Simulation summary

triclinic TlBi2Cl7 (thallium bismuth chloride) (space group #2) by r2SCAN+rVV10 -> specific heat cv at 298 K 0.275 J g⁻¹ K⁻¹
orthorhombic Y3ReO7 (yttrium rhenium oxide) (space group #20) by r2SCAN -> specific heat cv at 298 K 0.382 J g⁻¹ K⁻¹
trigonal F2MgO6S2 (space group #147) by r2SCAN+rVV10 -> specific heat cv at 298 K 0.791 J g⁻¹ K⁻¹
monoclinic BaYAuTe3 (barium yttrium gold telluride) (space group #11) by r2SCAN+rVV10 -> specific heat cv at 298 K 0.182 J g⁻¹ K⁻¹